- Ta₄Ru₅Zn [P4/mmm, No. 123], (1 1 0) slab, 6.7 Å thick: HSE12 (remark: doubtful: it includes the strain energy of another functional's geometry) surface energy 2.49 J/m²
- ordered GeS₀.₅Te₀.₅ [P2₁/m, No. 11], (0 1 0) slab, 8.0 Å thick: DFT-LDA (remark: doubtful: it includes the strain energy of another functional's geometry) surface energy 0.38 J/m²